compound & system & theory & remark & result \\
\hline
NH$_{2}$/NH-terminated β-Si$_{3}$N$_{4}$(0001) (6.0 NH$_{2}$/nm², 6.0 NH/nm²) & etch step (*N)2(*NH)SiCl + HF(g) → (*N)(*NH)SiClF + *NH (HF breaking the Si-N back bond (to *N)), simulation box with 1.50 nm² in-plane area & rev-vdW-DF2//r2SCAN+rVV10 & r2SCAN+rVV10 missed its lab check on barriers; a higher saddle may lie on the way; the saddle covers only a later part of the step & energy barrier from the adsorbed reactants to the transition state 1.62 eV; ΔE$_{TS}$ vs. isolated reactants 0.85 eV \\
InAs(110) surface, no adsorbates or surface termination groups & reaction AlMe3 → AlMe2* + Me* (dissociative adsorption), slab model with a 1.57 nm² lateral cell & HSE06-D3(BJ)//r2SCAN+rVV10 & r2SCAN+rVV10 missed its lab check on barriers & activation barrier from the adsorbed state 0.53 eV; energy of the transition state above the separated reactants -0.87 eV; reverse reaction barrier 0.41 eV \\